Computed values

At the ωB97M-V//ωB97X-D3(BJ) level, the gas-phase dissociation MoOCl(OtBu) → MoOCl + OtBu (remark: not checked against measurements) shows a bond dissociation energy (BDE) at 0 K of 4.24 eV.
At the ωB97M-V//ωB97X-D3(BJ) level, the gas-phase dissociation ZnMe(dmae) → ZnMe + dmae (dmae: 2-dimethylaminoethoxo) (remark: not checked against measurements) shows a bond dissociation energy (BDE) at 0 K of 4.20 eV.
According to ωB97M-V//ωB97X-D3(BJ), gas-phase SiCl2(NiPr2) fragmentation yielding SiCl2 and NiPr2 (remark: not checked against measurements) has a bond dissociation energy (BDE) at 0 K of 2.04 eV.
At the r²SCAN-D4//ωB97X-D3(BJ) level, gas-phase AlH(SH) fragmenting into Al(SH) and atomic hydrogen (remark: not checked against measurements) shows a bond dissociation energy (BDE) at 0 K of 2.03 eV.
At the B2GP-PLYP-D3(BJ)//ωB97X-D3(BJ) level, gas-phase MnO3 fragmenting into MnO2 and atomic oxygen (remark: not checked against measurements; the double hybrid and the other functionals disagree; spin-contaminated) shows a bond dissociation energy (BDE) at 0 K of 6.39 eV.
According to r²SCAN-D4//ωB97X-D3(BJ), the gas-phase dissociation Sn(NMe2)4 → Sn(NMe2)3 + NMe2 (remark: not checked against measurements) has a bond dissociation energy (BDE) at 0 K of 1.87 eV.
At the B2GP-PLYP-D3(BJ)//ωB97X-D3(BJ) level, the gas-phase dissociation GaCl(OiPr) → Ga(OiPr) + Cl (remark: not checked against measurements) shows a bond dissociation energy (BDE) at 0 K of 2.13 eV.
According to CCSD(T)//ωB97X-D3(BJ), the gas-phase dissociation TeHF → TeH + F (remark: not checked against measurements) has a bond dissociation energy (BDE) at 0 K of 3.41 eV.
According to PBE0-D3(BJ)//ωB97X-D3(BJ), the gas-phase dissociation GeCl3(NHtBu) → GeCl3 + NHtBu (remark: not checked against measurements) has a bond dissociation energy (BDE) at 0 K of 3.23 eV.
According to B2GP-PLYP-D3(BJ)//ωB97X-D3(BJ), the gas-phase dissociation HOF → OF + H (remark: not checked against measurements) has a bond dissociation energy (BDE) at 0 K of 4.09 eV.
According to r²SCAN-D4//ωB97X-D3(BJ), the gas-phase dissociation BCl2I → BClI + Cl (remark: not checked against measurements) has a bond dissociation energy (BDE) at 0 K of 4.86 eV.
At the CCSD(T)//ωB97X-D3(BJ) level, gas-phase AlHFCl fragmenting into AlFCl and atomic hydrogen (remark: not checked against measurements) shows a bond dissociation energy (BDE) at 0 K of 3.63 eV.
At the PBE0-D3(BJ)//ωB97X-D3(BJ) level, the gas-phase dissociation Ge(O)Me → GeO + CH3 (remark: not checked against measurements) shows a bond dissociation energy (BDE) at 0 K of 0.69 eV.
At the PBE0-D3(BJ)//ωB97X-D3(BJ) level, the gas-phase dissociation SnMe2F2 → SnMeF2 + CH3 (remark: not checked against measurements) shows a bond dissociation energy (BDE) at 0 K of 2.85 eV.
According to ωB97M-V//ωB97X-D3(BJ), gas-phase AcOH fragmenting into OAc and atomic hydrogen (parent molecule: acetic acid) (remark: not checked against measurements) has a bond dissociation energy (BDE) at 0 K of 4.67 eV.
At the r²SCAN-D4//ωB97X-D3(BJ) level, gas-phase VO2(OH) fragmentation yielding VO2 and OH (remark: not checked against measurements) shows a bond dissociation energy (BDE) at 0 K of 4.73 eV.
According to B2GP-PLYP-D3(BJ)//ωB97X-D3(BJ), gas-phase Sc(SiH3)3 fragmentation yielding Sc(SiH3)2 and SiH3 (remark: not checked against measurements) has a bond dissociation energy (BDE) at 0 K of 2.30 eV.
At the B2GP-PLYP-D3(BJ)//ωB97X-D3(BJ) level, the gas-phase dissociation ZrCl4(thf) → ZrCl3(thf) + Cl (thf: tetrahydrofuran) (remark: not checked against measurements) shows a bond dissociation energy (BDE) at 0 K of 4.82 eV.
At the CCSD(T)//ωB97X-D3(BJ) level, the dissociation of gaseous SrF into Sr and F atoms (remark: not checked against measurements) shows a bond dissociation energy (BDE) at 0 K of 5.45 eV.
According to r²SCAN-D4//ωB97X-D3(BJ), the B + SiH3 dissociation channel of the isolated B(SiH3) molecule (remark: not checked against measurements; a structure keeps a stray imaginary mode) has a bond dissociation energy (BDE) at 0 K of 2.50 eV.
At the ωB97M-V//ωB97X-D3(BJ) level, gas-phase Ga(NH2)3 fragmentation yielding Ga(NH2)2 and NH2 (remark: not checked against measurements) shows a bond dissociation energy (BDE) at 0 K of 3.82 eV.
According to ωB97M-V//ωB97X-D3(BJ), gas-phase FeH2(CO)2 fragmentation yielding FeH2(CO) and CO (remark: not checked against measurements; a ground state's spin is unsure) has a bond dissociation energy (BDE) at 0 K of 1.19 eV.
According to B2GP-PLYP-D3(BJ)//ωB97X-D3(BJ), the gas-phase dissociation GaCl(NMe3) → Ga(NMe3) + Cl (remark: not checked against measurements) has a bond dissociation energy (BDE) at 0 K of 4.81 eV.
According to PBE0-D3(BJ)//ωB97X-D3(BJ), the gas-phase dissociation TaF5(PMe3) → TaF5 + PMe3 (remark: not checked against measurements) has a bond dissociation energy (BDE) at 0 K of 1.29 eV.